According to r2SCAN+rVV10, BNH₂F₂ in No. 36 has an energy separation between the two highest valence bands of 0.65 eV.
At the r2SCAN+rVV10 shifted to the HSE06 gap level, C₁₀H₁₆Br₂N₂Ni in No. 2 shows a refractive index in the long-wavelength limit of 1.71, an optical permittivity ε_opt of 2.93, a refractive index n (λ = 589 nm) of 1.74, a zero-frequency electronic birefringence Δn(0) of 0.105, a Δn(589 nm) of 0.112 and an Abbe's number of 33.
At the r2SCAN level, the manganese aluminum carbide Mn₂AlC in No. 160 shows a ratio of absorption cross-section to particle volume for a small sphere suspended in water at wavelengths of 400 to 700 nm of 12 μm²/μm³ and a ratio of absorption cross-section to particle volume for a small sphere suspended in water at wavelengths of 700 to 1350 nm of 4.9 μm²/μm³.
According to r2SCAN+rVV10, Y₆As₂Te₃Se in No. 12 has an ε2 at 0.5 eV excluding the intraband (Drude) term of 45, an ε2 at 0.75 eV excluding the intraband (Drude) term of 9.7, an ε2 at 1 eV excluding the intraband (Drude) term of 4.1, an ε2 at 1.25 eV excluding the intraband (Drude) term of 7.9, an ε2 at 1.5 eV excluding the intraband (Drude) term of 10 and an ε2 at 2 eV excluding the intraband (Drude) term of 3.9.
According to r2SCAN+rVV10, C12H8CoN4O2 in P21/c has a single-crystal elastic constant C44 of 35.8 GPa, a single-crystal elastic constant C55 of 23.3 GPa, a single-crystal elastic constant C66 of 13.5 GPa, a single-crystal elastic constant C15 of 24.2 GPa, a single-crystal elastic constant C25 of 19.5 GPa and a single-crystal elastic constant C35 of 26.5 GPa.
At the r2SCAN level, Ir₂Rh₂CoCa₂B₄ in No. 69 shows a density of states at the Fermi level with spin-orbit coupling of 0.35 per eV per atom and a cohesive energy including spin-orbit coupling of 5.79 eV atom⁻¹.
According to r2SCAN, intermetallic CsTlPb in No. 8 has a ratio of absorption cross-section to particle volume for a small sphere suspended in water at wavelengths of 400 to 700 nm of 16 μm²/μm³ and a ratio of absorption cross-section to particle volume for a small sphere suspended in water at wavelengths of 700 to 1350 nm of 4.4 μm²/μm³.
According to HSE06, K₃VO₈ in No. 121 has a theoretical band gap Eg of 3.1 eV.
According to r2SCAN, HfNbCu in P4/nmm has a Hf 5d partial density of states at the Fermi level per eV per Hf atom of 0.83, a Nb 4d partial density of states at the Fermi level per eV per Nb atom of 0.98 and a Cu 3d partial density of states at the Fermi level per eV per Cu atom of 0.069.
At the r2SCAN level, LaRuGe2 in Pnma shows a magnitude of the Ru quadrupole coupling constant of 48.6 MHz and a highest nuclear quadrupole resonance frequency of ruthenium of 14.5 MHz.
At the r2SCAN+U level, the thallium strontium iron oxide TlSr₄Fe₂O₉ in No. 42 shows a zz component of the Tl electric-field-gradient tensor in its principal axis system of -47.4 ×10²¹ V/m², a (Vxx − Vyy)/Vzz at the Tl site of 0.53, a zz component of the Fe electric-field-gradient tensor in its principal axis system of 3.08 ×10²¹ V/m² and a (Vxx − Vyy)/Vzz at the Fe site of 0.08.
According to HSE06, C₁₀H₃₀N₄NiO₆ in No. 2 has a theoretical lowest direct bandgap of 5.14 eV.
According to r2SCAN shifted to the HSE06 gap, Rb2SnTe3O12 in R-3m has an absorption threshold for vertical transitions at α = 1 μm⁻¹ of 3.70 eV, a theoretical energy difference ΔE (absorption onset minus band gap) of 0.91 eV, an absorption threshold for vertical transitions at α = 10 μm⁻¹ of 4.63 eV, an optical absorption coefficient for vertical transitions at a wavelength of 589 nm of 0.00 per μm and a theoretical maximum power conversion efficiency of a 0.5 μm thick solar cell from direct absorption of 0.6 %.
According to r2SCAN+rVV10, AgGaP2Se6 in P-31c has an energy above the convex hull of 6 meV/atom, a cohesive energy per atom of 3.22 eV atom⁻¹ and a ρ_calc of 5.03 g/cm3. Experiment gives AgGaP2Se6 (β, trigonal) a density of 5.05 g/cm³ (calculated from lattice parameters, X-ray density).
According to r2SCAN+U+rVV10, Mn3(SeO3)4 in P-1 has a ΔHf of -1.3 eV atom⁻¹.
At the r2SCAN+rVV10 level, AsTeAt in No. 156 shows a hole effective mass in the ab plane of 0.42 mₑ and a c-axis hole mass mh,c of 0.83 mₑ.
According to r2SCAN+U+rVV10, VCs₂Br₄Cl₂ in No. 69 has an electron density-of-states effective mass of 1.6 mₑ, a CB effective density of states at 300 K of 5.2e+19 cm^-3, a splitting between the lowest CB and the next like-spin CB of 0.14 eV, an opposite-spin CB edge relative to the overall CB minimum of 0.89 eV, a hole effective mass mh* of 1.3 mₑ and a mh* (DOS) of 2.5 mₑ.
According to r2SCAN+U, the molybdenum oxide Mo₁₇O₄₇ in No. 1 has a mean Bader atomic volume of molybdenum of 9.2 Å3 and a mean Bader atomic volume of oxygen of 14.2 Å3.
At the r2SCAN+rVV10 level, TeS in No. 19 shows a distance between the nearest tellurium and sulfur atoms of 2.38 Å.
At the r2SCAN level, intermetallic MoPdPt₁₄ in No. 123 shows a ratio of absorption cross-section to particle volume for a small sphere suspended in water at wavelengths of 400 to 700 nm of 9.7 μm²/μm³ and a ratio of absorption cross-section to particle volume for a small sphere suspended in water at wavelengths of 700 to 1350 nm of 1.8 μm²/μm³.
At the r2SCAN level, Zr4Ru3Cu in Pmmm shows a single-crystal elastic constant C44 of 41.2 GPa, a single-crystal elastic constant C55 of 62.8 GPa and a single-crystal elastic constant C66 of 64.2 GPa.
At the r2SCAN level, the titanium antimonide Ti₂Sb in No. 139 shows a ρλ figure of merit along the worst transport axis of 43.0 ×10⁻¹⁶ Ω m².
According to r2SCAN, intermetallic Ca₂LaIr in No. 62 has a Ca 3d partial density of states at the Fermi level per eV per Ca atom of 0.33, a La 5d partial density of states at the Fermi level per eV per La atom of 0.95, a La 4f partial density of states at the Fermi level per eV per La atom of 0.040 and an Ir 5d partial density of states at the Fermi level per eV per Ir atom of 0.19.
At the r2SCAN level, the calcium ruthenium oxide CaRuO₃ in No. 148 shows an electron effective mass of 16.00 mₑ.